{"formula": "Al1 Cs1 F6 Sn1", "sg": "P1", "xc": "HSE06", "remark": "doubtful: it includes the strain energy of another functional's geometry", "formation energy [eV per atom]": -3.08}
{"formula": "WHfS2Se2", "sg": "R3m", "xc": "r2SCAN", "remark": "doubtful: it includes the strain energy of another functional's geometry", "formation energy [eV per atom]": -1.03}
{"formula": "Al1 Ni3 Ti2", "sg": "P4/mmm", "xc": "AM05", "formation energy [eV per atom]": -0.47}
{"formula": "Ti2Al3", "sg": "Fdd2", "xc": "HSE06", "remark": "doubtful: it includes the strain energy of another functional's geometry", "formation energy [eV per atom]": -0.42}
{"formula": "Cu3 In2 Zr2", "sg": "R-3m", "xc": "HSE06", "formation energy [eV per atom]": -0.09}
{"formula": "Y6Zn2AlIn3", "sg": "I4mm", "xc": "LDA", "remark": "doubtful: it includes the strain energy of another functional's geometry", "formation energy [eV per atom]": -0.48}
{"formula": "Ba2ScTiO6", "sg": "Fm-3m", "xc": "TM", "formation energy [eV per atom]": -3.14}
{"formula": "LaPtP", "sg": "P63/mmc", "xc": "PBEsol", "formation energy [eV per atom]": -1.42}
{"formula": "Ta4GaAlC2", "sg": "P-6m2", "xc": "HSE06", "remark": "doubtful: it includes the strain energy of another functional's geometry", "formation energy [eV per atom]": -0.66}
{"formula": "NbWRuC", "sg": "P-6m2", "xc": "SevenNet-l3i5 (machine-learned potential)", "formation energy [eV per atom]": -0.09}
{"formula": "In3 Sn1", "sg": "Pm-3m", "xc": "HSE06", "formation energy [eV per atom]": 0.04}
{"formula": "O6 Sr1 V2", "sg": "C2/m", "xc": "r2SCAN", "formation energy [eV per atom]": -2.77}